compound & case & functional & ionisation energy [eV] \\
\hline
MgI2 & sheet & DFT (PBE) & 6.28 \\